Calculated properties

Mg12In3Bi (P4/mmm), neutral C at an interstitial site, 32-atom supercell, referenced to the pure elements by DFT-HSE06 (remark: doubtful: it includes the strain energy of another functional's geometry) => E_form 0.6 eV
Pt3AgZn2 (P4/mmm), neutral Ag vacancy, 24-atom supercell, referenced to the pure elements by DFT-PBEsol => E_form 1.5 eV
Sr2Rh3PtGa4 (P-4m2), neutral Pt-on-Ga antisite (site 2 of 3), 30-atom cell, from the pure elements by DFT-PBEsol => E_form 0.9 eV
Hf2Pd9Bi (P4/mmm), neutral Pd vacancy (site 4 of 4), 24-atom supercell, referenced to the pure elements by DFT-r2SCAN => E_form 1.5 eV
AuAg2Sn (P4/mmm), neutral Au antisite on the Ag site, 32-atom supercell, referenced to the pure elements by PET-MAD-S 1.6 (machine-learned potential) => E_form 0.0 eV
InGa7Se5S3 (P3m1), neutral Ga self-interstitial, 48-atom supercell, referenced to the pure elements by SevenNet-0 (machine-learned potential) (remark: doubtful: it includes the strain energy of another functional's geometry) => E_form 1.2 eV
W5MoN6 (P3m1), neutral W vacancy (site 5 of 5), 48-atom supercell, referenced to the pure elements by MACE-MPA-0 (machine-learned potential) => E_form 1.3 eV
AuCu3 (P63/mmc), neutral Cu antisite on the Au site, Au-rich limit, 24-atom supercell by PBEsol+D3(BJ) (remark: doubtful: it includes the strain energy of another functional's geometry) => E_form 0.7 eV
SrMgInAl2 (Imm2), neutral O at an interstitial site, 25-atom supercell, referenced to the pure elements by r2SCAN+D3(BJ) => E_form -4.1 eV
Sn2S3, neutral S vacancy (4-fold site) in a sheet, 30-atom cell, S-rich by DFT-PBEsol => E_form 1.7 eV
Na2ScCrO4 (P2/m), neutral O vacancy (6-fold site), 32-atom supercell, referenced to the pure elements by DFT (LDA) (remark: doubtful: it includes the strain energy of another functional's geometry) => E_form 6.5 eV
BaSrPd2Ga2 (P-3m1), neutral Ba self-interstitial, 24-atom supercell, referenced to the pure elements by r2SCAN+SOC (remark: doubtful: it includes the strain energy of another functional's geometry) => E_form 1.9 eV
KTlCl2 (R-3m), neutral Tl vacancy, 28-atom cell, from the pure elements by r2SCAN+rVV10 => E_form 2.9 eV
Ba6S5Te (C2/m), neutral Ba vacancy (site 2 of 2), 36-atom cell, from the pure elements by DFT-PBEsol => E_form 6.7 eV
In4GaAl2As7 (R3m), neutral Ga antisite on the In site (site 4 of 4), 42-atom supercell, referenced to the pure elements by DFT-r2SCAN => E_form -0.2 eV
Fe8Co7Ni (I4/mmm), neutral Co vacancy (site 2 of 4), 32-atom supercell, referenced to the pure elements by DFT-r2SCAN => E_form 1.8 eV